[r²SCAN] ZrC [#225], diffusion of interstitial Pt (remark: not checked against measurements): migration energy for three-dimensional diffusion = 2.48 eV, transition-state solution energy of Pt, highest saddle, vs. elemental bulk Pt = 8.30 eV, energy of the true interstitial relative to the lowest-energy configuration, in which it occupies a host site = 2.12 eV, direct interstitial hopping barrier (no intermediate substitutional configuration) = 0.37 eV
[RPBE on r²SCAN geometries] TiTaN2 [#141], vacancy-mediated Au diffusion, ordered alloy, substitutional on the N site, paired with a N vacancy (remark: not checked against measurements; activation energies built on it missed their lab check): energy barrier for migration parallel to [010] = 2.57 eV, upper-bound activation energy for migration in three dimensions = 2.66 eV, highest saddle-point energy for solute jumps, relative to the most stable solute–vacancy pair = 2.11 eV
[PBEsol on r²SCAN geometries] HfC [#225], vacancy-mediated In diffusion, substitutional on the Hf site, paired with V_Hf (remark: not checked against measurements; a lower resting form isn't counted; a lower path may be missing; activation energies built on it missed their lab check): migration energy for three-dimensional diffusion = 4.91 eV, highest saddle-point energy for solute jumps, relative to the most stable solute–vacancy pair = 3.10 eV
[r²SCAN] Ni2Al3 [#164], vacancy-mediated Re diffusion, substitutional on the Ni site, paired with V_Ni (remark: not checked against measurements; activation energies built on it missed their lab check): activation energy for migration within the (001) plane = 2.68 eV, upper-bound activation energy for migration in three dimensions = 2.79 eV, highest saddle-point energy for solute jumps, relative to the most stable solute–vacancy pair = 2.68 eV
[HSE06] ZrSiO4 [#141], diffusion of interstitial N, path: the lowest for long-range travel, charge -3 (remark: not checked against measurements): migration energy = 1.66 eV
[PBEsol on r²SCAN geometries] Nb [#229], diffusion of interstitial Rh (remark: not checked against measurements; activation energies built on it missed their lab check): migration energy for three-dimensional diffusion = 0.12 eV
[optB86b-vdW on r²SCAN geometries] Ta4N5 [I4/m], Mg migration by the interstitial mechanism (remark: not checked against measurements; a lower path may be missing): energy barrier for migration parallel to [001] = 4.69 eV, upper-bound activation energy for migration in three dimensions = 5.32 eV, transition-state solution energy of Mg, highest saddle, vs. elemental bulk Mg = 4.18 eV
[optB86b-vdW on r²SCAN geometries] TaB2 [#191], vacancy-mediated Ge diffusion, substitutional on the Ta site, paired with V_Ta (remark: not checked against measurements; activation energies built on it missed their lab check): activation energy for migration within the (001) plane = 4.56 eV, upper-bound activation energy for migration in three dimensions = 7.90 eV, highest saddle-point energy for solute jumps, relative to the most stable solute–vacancy pair = 0.91 eV
[GGA-PBEsol] single Pd adatom on the Si-terminated surface of the MnP-type PdSi(001) slab, ideal surface with the energetically preferred termination (remark: the same calculation in r2SCAN missed its lab check on pure metals' adatoms; its lowest form is 2 × Si vacancy plus 2 × Si adatom plus Pd adatom; a lower path may exist; a lower form of the defect may exist; may depend on the cell's size; this ideal face wouldn't be stable in equilibrium): Em∥, migration barrier in the [010] direction = 1.37 eV, hopping barrier along [010] measured from the deepest metastable state on the hop path = 1.06 eV, transition state energy ETS along [010] with the unreconstructed defect as the energy zero = 0.73 eV, migration energy perpendicular to [010] = 1.86 eV, energy barrier for migration transverse to [010] from the lowest metastable minimum on the path = 1.27 eV, ETS − E(unreconstructed defect) for migration across [010] = 1.21 eV
[optB86b-vdW on r²SCAN geometries] Al [Fm-3m], Fe migration by the vacancy mechanism, on Al's site, paired with a vacancy of Al (remark: not checked against measurements): migration energy for three-dimensional diffusion = 1.26 eV, highest saddle-point energy for solute jumps, relative to the most stable solute–vacancy pair = 1.26 eV, solute–vacancy binding energy (positive = attractive) = -0.01 eV
[GGA-PBEsol] zinc-blende GaP [#216], diffusion of interstitial Sb, path: the lowest for long-range travel, charge +1 (remark: not checked against measurements): migration energy = 0.99 eV
[r²SCAN] NbN [P-6m2], Ni migration by the interstitial mechanism (remark: not checked against measurements): activation energy for migration within the (001) plane = 4.03 eV, upper-bound activation energy for migration in three dimensions = 4.04 eV, transition-state solution energy of Ni, highest saddle, vs. elemental bulk Ni = 9.92 eV
[r²SCAN] diffusion of the interstitial B along the (211) twin boundary in C11b WSi2 (remark: not checked against measurements; some host atoms leave their sites in the lowest form): barrier height for diffusive migration along [1-20] = 1.20 eV, barrier height for diffusive migration along [21-5] = 1.20 eV, migration barrier along the easiest direction, referenced to bulk = -0.52 eV, migration barrier in the easiest direction minus the bulk's, plus the segregation energy = -2.23 eV
[RPBE] rock-salt ZrN, V(Zr)-mediated Ge(Zr) diffusion, path: the lowest for long-range travel (remark: not checked against measurements): migration energy = 2.90 eV
[optB86b-vdW on r²SCAN geometries] AuAl2 [Fm-3m], Ag migration by the vacancy mechanism, on Al's site, paired with a vacancy of Al (remark: not checked against measurements; activation energies built on it missed their lab check): migration energy for three-dimensional diffusion = 0.91 eV, highest saddle-point energy for solute jumps, relative to the most stable solute–vacancy pair = 0.75 eV
[RPBE on r²SCAN geometries] ZrSi2 [#63], vacancy-mediated Al diffusion, Si-site substitution with a V_Si partner, c < a < b setting (remark: not checked against measurements; activation energies built on it missed their lab check): energy barrier for migration parallel to [001] = 1.15 eV, upper bound on the migration barrier within the (010) plane = 1.16 eV, upper-bound activation energy for migration in three dimensions = 1.94 eV, highest saddle-point energy for solute jumps, relative to the most stable solute–vacancy pair = 0.86 eV